r2SCAN run on (111)-oriented ZrN surface (Fm-3m), stepped cleavage, slab 15.9 Å thick, in-plane lattice vectors of 6.49 and 6.49 Å at 60° to each other, zirconium atom 2.40 Å deeper than the top atom of one face (remark: r2SCAN probably overstates the clean faces' magnetism) finished: QTAIM atomic charge = 1.73 e, shortest zirconium-nitrogen distance = 2.234 Å, local magnetic moment = 0.03 Bohr magnetons
r2SCAN run on (111)-oriented BN surface (F-43m), stepped cleavage, slab 18.8 Å thick, in-plane lattice vectors of 5.11 and 5.11 Å at 60° to each other, nitrogen atom 0.18 Å deeper than the top atom of one face (remark: may depend on the slab's thickness; the slab has begun to turn into another phase) finished: QTAIM atomic charge = -2.25 e, shortest nitrogen-boron distance = 1.552 Å
r2SCAN run on (10-11)-oriented Re surface (P63/mmc), 16.8 Å slab, cut between atomic planes 1.75 Å apart, reconstructed in a cell of 5.24 × 5.51 Å at 105°, for the Re atom 2.05 Å below the outermost atom (remark: in r2SCAN the structure is unstable, or nearly so, even before it's strained) finished: QTAIM atomic charge = 0.05 e, minimum Re-Re distance = 2.638 Å
r2SCAN run on (111)-oriented PbS surface (Fm-3m), 17.3 Å thick slab, stepped cut, 8.45 × 8.45 Å surface cell, γ = 60°, topmost Pb atom on one of the two faces (remark: may depend on the slab's thickness) finished: QTAIM atomic charge = 0.94 e, shortest lead-sulfur distance = 2.701 Å
r2SCAN run on LiF (Fm-3m), (210) surface, 16.1 Å slab, cut between atomic planes 0.89 Å apart, with Li and F outermost on both sides, reconstructed in a cell of 3.99 × 8.92 Å, for the F atom 0.87 Å below the outermost atom finished: QTAIM atomic charge = -0.91 e, shortest fluorine-lithium distance = 1.874 Å
r2SCAN run on (101)-oriented TaAl3 surface (I4/mmm), tI8 D0₂₂, stepped surface, 17.5 Å slab, 5.04 Å × 7.40 Å cell, interaxial angle 73°, Ta atom whose height is 1.67 Å below the outermost atom (remark: r2SCAN probably overstates the clean faces' magnetism) finished: QTAIM atomic charge = -1.14 e, shortest tantalum-aluminum distance = 2.67 Å, local magnetic moment = 0.18 Bohr magnetons